DFT results

GeSi4Sn (Pm, #6), substitutional B on the Si site (BSi) (site 4 of 8), on 1 of 16 sublattice sites by SevenNet-l3i5 (machine-learned potential) -> energy of substitution 1.02 eV
Mo2PtTi3 (Cmmm, #65), (010)-oriented surface, 19.9 Å thin film by EAM (force field) -> γ_surf 1.73 J m-2
NbV5 (P-3m1, #164), (10-10)-oriented surface, 11.1 Å thin film by PBEsol -> γ_surf 2.83 J m-2
Ag3FO4S (P-43m, #215), substitutional Na on the Ag site (NaAg), on 1 of 12 sublattice sites by PBEsol -> energy of substitution -3.63 eV
Cs3PSSe2 (Cm, #8) by SevenNet-0 (machine-learned potential) -> cell volume per atom 40.4 Å³ per atom
6H-silicon carbide, substitutional Mo on the Si site (MoSi) (site 1 of 3), 16.7% Mo doping by r2SCAN -> length of lattice vector a 3.089 Å, length of lattice vector c 15.62 Å, mean distance between the dopant and its 4 nearest neighbours 2.037 Å, relative change in mean atomic volume 4.086 %
HfO4V, (001) film, ~10 Å thick ({110} of the parent tetragonal lattice) by mBEEF -> N(E) within ~0.2 eV of EF 0.228 states/eV per atom, electron spin polarization in an energy window around EF 100 %, maximum local spin moment 1.325 μ_B
MgAg2TiS4 (I-4), As substituting for S, 1 in 16 by SevenNet-0 (machine-learned potential) -> energy of substitution 1.65 eV
InRhSrZn (R3m, #160), substitutional Au on the Rh site (AuRh), on 1 of 8 sublattice sites by LDA -> N(E) within ~0.4 eV of EF 0.558 states/eV per atom
iron dinitride (FeN2) (Pnnm, #58) by PBEsol -> length of lattice vector a 3.823 Å, b 4.565 Å, length of lattice vector c 2.528 Å, volumetric mass density 6.312 g/cm³, average nearest-neighbor distance 1.522 Å, average distance from N to the nearest atom 1.327 Å
Ga3InPt4Y2 (P-4m2, #115), neutral antisite In on the Pt sublattice (InPt) (site 2 of 3), 30-atom simulation cell, with respect to the elemental phases by r2SCAN -> E_f 1.78 eV
BiCeOS2 (P4/nmm, #129), (100)-oriented surface, 8.1 Å thin film by vdW-DF2 (remark: doubtful: it includes the strain energy of another functional's geometry) -> γ_surf 0.45 J m-2